According to DFT (LDA), wz-GaN:Zn,Ge with 12.5% Zn and 12.5% Ge as percentages of all cation sites (stress-free, Ga<sub>36</sub>Zn<sub>6</sub>Ge<sub>6</sub>N<sub>48</sub> SQS supercell, one configuration) (remark: not checked against measurements) has a longitudinal sound speed along c at open circuit of 7.94 km/s.
According to DFT-r2SCAN, the polar Pca2₁ phase of Hf<sub>0.75</sub>Zr<sub>0.25</sub>O<sub>2</sub> with 6.25 cat.% Mg and compensating vacancies on 3.12% of O sites (stress-free, Hf<sub>23</sub>Zr<sub>7</sub>Mg<sub>2</sub>O<sub>62</sub> SQS supercell, one configuration) (remark: not checked against measurements) has a mean optical permittivity of 4.64.
At the rev-vdW-DF2 with HSE06 band edges level, W on Zn's site in zinc-blende ZnS (F-43m) (with the pure elements as reservoirs) (remark: not checked against measurements) shows a formation energy with Fermi level in mid gap of 4.09 eV and a most stable charge with Fermi level in mid gap of 1 e.
At the RPBE on rescaled r2SCAN geometries level, a freestanding 2.2-nm-thick (110)-oriented thin film of Os<sub>2</sub>Al<sub>3</sub> (I4/mmm) (10-layer slab at 300 K, current in the [1-1-1] direction) (remark: not checked against measurements) shows a ballistic conductance per width (Fermi level shifted by -0.2 eV) of 11.2 G₀/nm, a ballistic conductance per width (Fermi level shifted by -0.1 eV) of 9.58 G₀/nm, a ballistic conductance per width (Fermi level shifted by +0.1 eV) of 7.56 G₀/nm and a ballistic conductance per width (Fermi level shifted by +0.2 eV) of 6.77 G₀/nm.
At the HSE06-D3(BJ)//r2SCAN+rVV10 level, the ligand transfer F* + AlCl(CH3)2 → Cl* + AlF(CH3)2, which hands Cl to a top La atom (originally bonded to 9 F; already with 2 Cl in place of as many F) on (0001) surface of LaF<sub>3</sub> (surface unit cell of 1.33 nm²) (remark: not checked against measurements) shows an energy of the most strongly bound state found (relative to the separated reactants) of -2.55 eV and a reaction energy (from the most strongly bound state found to the separated products) of 2.14 eV.
According to HSE06 ΔSCF on r2SCAN+rVV10 geometries, a B atom (bonded to 3 F, and to O of the surface) of intact adsorbed BF3 on β-Si<sub>3</sub>N<sub>4</sub>(0001) surface with 6.0 OH and 6.0 NH groups per nm² (surface coverage 0.67 nm⁻²) (remark: not checked against measurements; the surface is metastable, as it has a lower form; a bond of the surface opens) has a core-level B 1s binding-energy shift (relative to B bonded to 3 F in gaseous BF3) of -3.95 eV.
According to HISS, a Sb dopant on a Hf site in HfSiO<sub>4</sub> (I4<sub>1</sub>/amd) (spin-polarized, total moment 0 μB at charge state +1 and 1 μB at charge state 0) (remark: one charge is never the lowest (negative U); such values missed their lab check) has a relaxation energy (charge +1, from the geometry of charge 0) of 1.43 eV, a Huang Rhys factor (charge +1, from the geometry of charge 0) of 24, an effective phonon energy (charge +1, along the +1/0 configuration coordinate) of 55 meV, a relaxation energy (charge 0, from the geometry of charge +1) of 1.55 eV, a Huang Rhys factor (charge 0, from the geometry of charge +1) of 27 and an effective phonon energy (charge 0, along the +1/0 configuration coordinate) of 53 meV.
According to r2SCAN on r2SCAN+rVV10 geometries, a C atom (in C6H14O2Ti; bonded to 3 H and C; one of 4 alike) of the adsorbed product of the step O-H* + O-Ti(OiPr)3* → (O)2Ti(OiPr)2* + iPrOH (earlier: Ti(OiPr)4 binds at O-H and loses OiPr as iPrOH) on amorphous InGaZnO4 with 6.9 OH per nm² (coverage 0.86 per nm²) (remark: one small patch, and a learned potential made the glass; the surface is metastable, as it has a lower form; the product may have lower forms) has a Bader charge of C (ground state) of 0.01 e, a Bader charge of C (with the core hole, counting its charge) of -1.10 e, an adsorbate's gain of Bader electrons with the core hole (which overstates the charge transfer) of 0.12 and a range of the initial-state C 1s shifts over the like atoms (highest less lowest) of 0.33 eV.
At the DFT-r2SCAN level, an O atom (bonded to 2 Ga and 1 Zn; 2.98 Å from the defect) at an O vacancy holding two H (charge +2; as one H on metal and a hydroxyl; the missing O was bonded to 1 Ga and 2 Zn; nearest metals Ga at 1.7 Å, Zn at 2.1 Å, Zn at 2.1 Å, Zn at 2.9 Å and Zn at 3.8 Å) in amorphous oxide of Ga and Zn in the atomic ratio 1:1 (remark: such values missed their lab check; a learned potential made the glass) shows a quadrupole coupling C_Q of ¹⁷O of 4.76 MHz and a field-gradient asymmetry η of 0.64.
At the r2SCAN+rVV10 level, Zn/Zr co-substituted Al<sub>0.75</sub>Sc<sub>0.25</sub>N in the layered hexagonal phase, kept flat, with cation-site fractions of 8.33% and 8.33%, respectively (stress-free, Al<sub>28</sub>Sc<sub>12</sub>Zr<sub>4</sub>Zn<sub>4</sub>N<sub>48</sub> SQS supercell, one configuration) (remark: not checked against measurements) shows a lattice constant a of 3.446 Å and a lattice constant c of 4.354 Å.
According to DFT-r2SCAN, BAs (F-43m) ((111)[11-2] shear with a fixed superimposed hydrostatic pressure of 4 GPa, other stresses relaxed to their hydrostatic values, stress and strain in excess of the hydrostatic preload) has a true shear stress (at 21% shear strain) of 17.6 GPa, a true shear stress (at 24.5% shear strain) of 18.7 GPa, a true shear stress (at 28% shear strain) of 19.7 GPa, a true shear stress (at 31.5% shear strain) of 20.2 GPa, a true shear stress (at 35% shear strain) of 20.9 GPa and a true shear stress (at 38.5% shear strain) of 21.2 GPa.
At the DFT-HSE06 level, Si on Al's site next to interstitial H in α-Al2O3 (R-3c) (net spin 1 μB at charge -1 and 0 μB at charge -2, in a metastable form at charge -1) (remark: it has rearranged away from the named sites) shows a transition level above valence band (-1/-2) of 6.43 eV and a transition level below conduction band (-1/-2) of 1.69 eV.
According to PBEsol ΔSCF on r2SCAN+rVV10 geometries, a surface N atom (bonded to 3 Al, and to Hf of the adsorbate; 0.1 Å above the adsorbate-free surface's top heavy atom) beside intact adsorbed Hf(NMe2)4 on bare AlN(10-10) (coverage 0.59 per nm²) (remark: its lab check passed, but had no case like this; partly dissociated, with a bond stretched by over 18%) has a core-level N 1s binding energy (from the vacuum level of the adsorbate-free surface, calibrated to one measured line) of 401.68 eV and a core-level N 1s binding-energy shift (relative to the substrate's own line) of 0.33 eV.
At the DFT-r2SCAN level, an extra He atom in amorphous Ru50Ta50 (mean over cells, at the most stable site) (remark: a learned potential made the glass) shows a distance from He to the nearest host atom of 1.94 Å and a coordination number of He of 1.7.
At the transition-state theory with Eckart tunneling on PBE0-D3(BJ)//ωB97X-D3(BJ) level, the gas-phase reaction MoCl<sub>3</sub>F<sub>2</sub> + HF → MoCl<sub>2</sub>F<sub>3</sub> + HCl (remark: the same calculation in ωB97M-V missed its lab check on rates; overstated, as the saddle lies below the reactants) shows a log10 of the rate constant in cm³ molecule⁻¹ s⁻¹ (100 °C, high-pressure limit) of -13.2, a log10 of the rate constant in cm³ molecule⁻¹ s⁻¹ (200 °C, high-pressure limit) of -13.2, a log10 of the rate constant in cm³ molecule⁻¹ s⁻¹ (300 °C, high-pressure limit) of -13.2 and a log10 of the rate constant in cm³ molecule⁻¹ s⁻¹ (400 °C, high-pressure limit) of -13.1.
At the DFT-r2SCAN level, β-phase Ga<sub>2</sub>O<sub>3</sub> (C2/m) at a doping level of 1.6×10²¹ cm⁻³ (Lu substituting for 4.17% of the Ga atoms) (periodic array of neutral dopants, site beside 6 O, at the undoped r2SCAN lattice, site symmetry m) (remark: not checked against measurements) shows a lattice strain along a if the cell were freed of 0.608 %, a lattice strain along b if the cell were freed of 0.655 %, a lattice strain normal to a and b if the cell were freed of 0.332 %, a linear lattice strain per dopant density of 3.35 Å³ and a calculated change in the band gap from the dopants' lattice strain alone of -0.126 eV.
According to PBEsol ΔSCF on HSE06+D3(BJ) geometries, a Hf atom (bonded to 6 O at 2.00 to 2.43 Å and 1 Cl at 2.44 Å; bonded to the added Cl; 2.6 Å into the amorphous HfO2 from the interface) at an O dangling bond (backed by two Hf) with Cl in place of the O (charge 0; 1.0 Å into the amorphous HfO2 from the interface) in a stack of a-HfO<sub>2</sub> on monolayer WS<sub>2</sub> (remark: atoms' shifts narrowly missed their lab check; one small model of the interface; the frozen core made Hf's shifts 21% too large in test molecules) has a core-level Hf 4f binding-energy shift (relative to the same atom without the defect) of -0.12 eV, an initial-state part of the Hf 4f shift (relative to the same atom without the defect) of -0.04 eV and a final-state (screening) part of the Hf 4f shift (relative to the same atom without the defect) of -0.08 eV.
According to DFT-r2SCAN, Sn at the fcc Ir Σ9 (114)[1-10] symmetric tilt GB (1 solute atom per 1.25 nm²) (remark: only its sign was checked against measurements; the parted cell's thin grains changed as it relaxed) has a Rice-Wang change in the work of separation per solute atom (negative if embrittling) (solute at its most stable site on either fracture surface) of -1.82 eV and a change in the work of separation per area (solute at its most stable site on either fracture surface) of -0.23 J/m².
According to rev-vdW-DF2, a ZrSSe (S-Zr-Se from the bottom) on PtSe<sub>2</sub> bilayer with both layers on AbC sites (stacking written from the bottom layer up, anion sites capitalized, lattice mismatch fully accommodated by strain) (remark: not checked against measurements) has a valence band maximum relative to the vacuum above of -5.818 eV and a conduction band minimum relative to the vacuum above of -5.398 eV.
According to r2SCAN on HSE06 geometries, a W dopant on a Zr site in baddeleyite (ZrO<sub>2</sub>) (charge +1, spin 1/2, about C1 symmetry, nucleus: O with 1 W at 2.02 Å and 2 Zr at 2.10 Å, 2.02 Å from the atom with the most spin) has a quadrupole coupling eQVzz/h of ¹⁷O of -2.40 MHz and a net spin on the atom (in its Voronoi cell) of 0.022 electrons.
At the DD-PBE0 on HSE06 geometries level, a Ti dopant on a Mg site next to a B dopant on a Mg site in B1 MgO (charge +2, spin 1/2, about C1 symmetry, nucleus: Mg with 6 O at 2.07 to 2.24 Å, 2.94 Å from the atom with the most spin) (remark: the isotropic part lacks core polarization) shows an isotropic ²⁵Mg hyperfine coupling a of -0.46 MHz and an axial ²⁵Mg hyperfine coupling b (A∥ = a + 2b) of -0.17 MHz.
At the LAK on r2SCAN geometries level, a Zn atom (bonded to 4 O; 2.75 Å from the defect) at an O vacancy (charge +2; the missing O was bonded to 1 Ga and 3 Zn; nearest metals Ga at 2.0 Å, Zn at 2.1 Å, Zn at 2.7 Å, Zn at 2.8 Å and Ga at 3.4 Å) in amorphous 1:3:6 indium-gallium-zinc oxide (remark: such values missed their lab check; a learned potential made the glass) shows a quadrupole coupling C_Q of ⁶⁷Zn of 41.5 MHz.
At the G0W0@ωB97X-D3(BJ)//ωB97X-D3(BJ) level, gaseous Cr(CO)6 (name: hexacarbonylchromium) (remark: not checked against measurements) shows a binding energy of occupied level 1 (counted from the highest, with levels of like energy grouped) of 8.3 eV, a binding energy of occupied level 2 (counted from the highest, with levels of like energy grouped) of 14.2 eV, a binding energy of occupied level 3 (counted from the highest, with levels of like energy grouped) of 14.8 eV, a binding energy of occupied level 4 (counted from the highest, with levels of like energy grouped) of 15.8 eV, a binding energy of occupied level 5 (counted from the highest, with levels of like energy grouped) of 16.3 eV and a binding energy of occupied level 6 (counted from the highest, with levels of like energy grouped) of 17.1 eV.
According to G0W0@ωB97X-D3(BJ)//ωB97X-D3(BJ), gaseous AlMe3(AsH3) (name: (arsine)trimethylaluminium) has a binding energy of occupied level 1 (counted from the highest, with levels of like energy grouped) of 9.5 eV.